First-principles data

Task: estimate the GGA-PBEsol result for an In atom occupying a Zn lattice site in RbLiZnO2 (C2/m, No. 12) (substitution level 1/6).
Answer: theoretical widest band gap in the vicinity of the Fermi level 1.625 eV and theoretical E_LUMO − E_HOMO 0.000 eV

Q: What does HSE03 give for WPt2(001) (Cmcm, No. 63) (d_slab = 4.5 Å)?
A: The theoretical E_gap is 0.00 eV.

Q: What does HSE give for a Si atom occupying a C lattice site in MAX-phase Nb2GaC (substitution level 1/8)?
A: The DOS near EF (about ±0.4 eV) is 0.355 states/eV per atom.

Q: What does optB88-vdW give for neutral Ru on the Cu site (site 8 of 8) in RuNiCu8Al2 (P3m1, No. 156) (36-atom supercell)?
A: The DOS near EF (about ±0.4 eV) is 0.545 states/eV per atom.